First-principles data

According to HSE06-D3(BJ)//r2SCAN+rVV10, GeH4 adsorbed on a-Al2O3 with an OH site density of 7.2 sites/nm² (lateral cell area: 1.11 nm²) (remark: not checked against measurements; includes a surface proton's move; one patch of a glass that a learned potential made; the slab has a lower form) has an adsorption energy of the intact molecule, negative when bound of -0.51 eV.
According to ωB97M-V//ωB97X-D3(BJ), ion-pair production in the gas phase (e + CrOCl → CrCl⁺ + O⁻ + e) (remark: not checked against measurements; unsure, as CCSD(T) disagrees) has a minimum energy thermochemically required for the reaction at 0 K of 11.37 eV.
According to optB88-vdW//rev-vdW-DF2, the reaction [CH3][N]1[SiH]2[N]([CH3])[C]12[CH3]* → cyclo[C(CH3)N(CH3)SiHN(CH3)]* on Ir(111) (remark: the same calculation in rev-vdW-DF2 missed its lab check; a pose with a barely broken bond is lower; it probably has a faster way to split; further bonds break past the saddle) has an ETS − EIS, with the adsorbed reactant as initial state of 0.38 eV.
According to ωB97M-V//ωB97X-D3(BJ), the gas-phase dissociation WClBr4⁻ → WBr4⁻ + Cl (remark: not checked against measurements; far from the other functionals) has a dissociation energy (T = 0 K) of 3.78 eV.
According to r2SCAN + T-matrix and Boltzmann transport, Cd on C's site in 3C-SiC [F-43m] (charge +4, no free-carrier scattering) (remark: this method missed its lab check on dopants that give free carriers; the defect's scattering is probably a little low) has a lattice thermal conductivity κL (300 K, 1e17 defects/cm³) of 474 W m⁻¹ K⁻¹, a lattice thermal conductivity at 300 K for a defect concentration of 1 × 10¹⁸ cm⁻³ of 447 W m⁻¹ K⁻¹, a lattice thermal conductivity (LTC) with 1 × 10^19 defects/cm^3 at T = 300 K of 360 W m⁻¹ K⁻¹, a lattice thermal conductivity at 300 K for a defect concentration of 1 × 10²⁰ cm⁻³ of 159 W m⁻¹ K⁻¹ and a phonon heat conductivity for 1 × 10²¹ defects per cubic centimeter at 300 K of 36.8 W m⁻¹ K⁻¹.
At the LAK on r2SCAN geometries level, a Ga atom (bonded to 5 O; 2.99 Å from the defect) at interstitial H (charge -1; as H on metal; nearest metals Zn at 1.6 Å, Ga at 2.2 Å, Ga at 2.4 Å, Ga at 2.9 Å and Ga at 3.0 Å) in amorphous gallium zinc oxide with an atomic Ga:Zn ratio of 1:1 (remark: such values missed their lab check; a learned potential made the glass; usually not the lowest form at this charge; the sign means little, as η is near 1) shows a ⁷¹Ga quadrupolar coupling constant C_Q of -18.2 MHz.
At the BEEF-vdW on rescaled rev-vdW-DF2 geometries level, S substituting for one Ta atom at a depth of 2.2 Å in Ta(110) (remark: the same calculation in rev-vdW-DF2 missed its lab check on pure metals) shows a substitutional formation energy E_f (μ_S from gaseous H2S minus H2, μ_Ta from bulk solid Ta) of 0.31 eV and a seg. energy (ref. like site at depth 4.6 Å, negative favors this site) of -0.10 eV.
At the binary-encounter-Bethe (BEB) theory on Hartree-Fock orbitals with an ωB97M-V threshold level, gaseous BaF (name: barium monofluoride) (remark: not checked against measurements; too low, as an outer core shell is left out) shows a total electron ionization cross section at 50 eV of 6.66 Å², a total electron ionization cross section at 70 eV of 6.14 Å², a total electron ionization cross section at 100 eV of 5.46 Å², a total electron ionization cross section at 200 eV of 3.98 Å², a total electron ionization cross section at 500 eV of 2.26 Å² and a total electron ionization cross section at 1000 eV of 1.36 Å².
According to HSE, Cl substituting for O in monoclinic zirconium dioxide [P2_1/c, monoclinic] (lowest-energy configuration for each charge state) (remark: the supercell may bias an open shell's anisotropy; not checked against measurements) has a formation energy change ΔE_form of the defect in charge state 0 for a -1.5% hydrostatic change in cell volume of 98 meV, a formation energy change ΔE_form of the defect in charge state 0 for a +1.5% hydrostatic change in cell volume of -133 meV, a formation enthalpy change of the defect in charge state 0 with -2% equibiaxial strain in the (001) plane of 522 meV, a formation enthalpy change of the defect in charge state 0 with +2% equibiaxial strain in the (001) plane of -453 meV, a change in defect formation energy at -1% strain under uniaxial stress along [100], charge state 0 of 19 meV and a change in defect formation energy at +1% strain under uniaxial stress along [100], charge state 0 of -28 meV.
At the r2SCAN+rVV10 level, hexafluorobutadiene adsorbed on amorphous Si3N4 with 4.3 NH2 and 4.3 NH per nm² (coverage 0.86 per nm², intact) (remark: not checked against measurements; one small patch, and a learned potential made the glass; the surface is metastable, as it has a lower form; at best metastable, as a reacted form is lower in r2SCAN+rVV10) shows an adsorption energy E_ads (negative = exothermic) of -0.58 eV.
At the scalar-relativistic CCSD(T) level, an isolated pair of neutral Nb and Ir atoms (lowest electronic state found, relative to the separate atoms) (remark: not checked against measurements; lacks spin-orbit coupling, which matters here) shows an E_int at R = 1.8 Å of -3.384 eV.
At the transition-state theory on r2SCAN+rVV10 level, the reaction HfCl4 → HfCl3* + Cl* at a full inhibitor layer of pivalic acid (bound by tBuCOOH → C5H9O2* + ½ H2; 3.8 per nm²) on bare Ru(0001) surface (cell footprint 1.57 nm², gas pressure set to 10 Pa) (remark: not checked against measurements; from a constrained structure, not a true saddle; the top may be a constrained point on the way into the layer; with estimated vibrations) shows an Arrhenius activation energy for reaction from the adsorbed state (250 °C) of 0.28 eV, a lg(A/s⁻¹) for the forward reaction of the adsorbed reactant, T = 250 °C of 12.1, a log10 of the surface reaction rate constant relative to the adsorbed state, k in s⁻¹, T = 250 °C of 9.4, a log10 of the reverse rate constant in s⁻¹ at 250 °C of -2.1 and a log10 of the reaction probability at 250 °C of -2.6.
According to r²SCAN, an O atom (bonded to 2 In and 1 Ga; 3.11 Å from the defect) at interstitial H (charge -1; as a hydroxyl; nearest metals In at 2.6 Å, In at 2.6 Å, In at 2.8 Å, Zn at 3.1 Å and In at 3.2 Å) in amorphous indium gallium zinc oxide with an atomic ratio of In:Ga:Zn = 2:2:1 (remark: not checked against measurements; a learned potential made the glass; metals trap two of the electrons, and in HSE06 such forms are almost never as stable as charge +1; includes a lasting rearrangement of the glass; without the cell's charged background, about 0.2 eV higher per unit of positive charge; with the core hole its sign may differ) has a ΔEB(O 1s, initial state) with respect to the pristine-film O average of 0.12 eV and a defect-induced initial-state shift in the O 1s binding energy of the same atom of -0.16 eV.
According to r2SCAN+rVV10//rev-vdW-DF2, atomic H adsorbed on Si-terminated C54-TiSi2(111) precovered with 8.8 Br per nm² (1.36 nm² cell) (remark: the same calculation in rev-vdW-DF2 missed its lab check on clean surfaces; the surface itself rearranges; the layer has a lower arrangement that the search missed; the search may have missed a lower arrangement of the layer; may include a further rebuilding of the surface; the layer is metastable) has a reaction energy of formation from gaseous H2 of -0.38 eV and a change in adsorption energy relative to the clean surface (positive = weaker binding) of -0.07 eV.
At the r2SCAN+rVV10 level, single silver atom on free-standing graphene with a triple vacancy (at the minimum-energy position) shows an absolute out-of-plane displacement from the sheet mid-plane of 0.04 Å, a Bader charge on the Ag atom of 0.64 e, a μ_Ag (Hirshfeld) of 0.03 μ_B, a M_tot of 1 μ_B and a minimum Ag–C separation of 1.94 Å.
At the r2SCAN+rVV10 level, the band of the Mo-O stretch of O bonded to Mo and Si (mixed with the Si-O stretch of O bonded to Mo and Si; one mode per cell) at the reacting site after the step O-MoCl4* + NH3 → O-MoCl3(NH2)* + HCl (earlier: MoCl5 binds at O-H and loses Cl as HCl) on hydroxylated α-cristobalite SiO2(101) (single silanols, 4.9 OH/nm²) (lateral cell size 1.6 nm²) (remark: such values missed their lab check in r2SCAN+rVV10; the product may have lower forms) shows an ω_harm of 970 1/cm and a harmonic wavenumber ν̃ of the deuterated analogue (D instead of H) of 969 1/cm.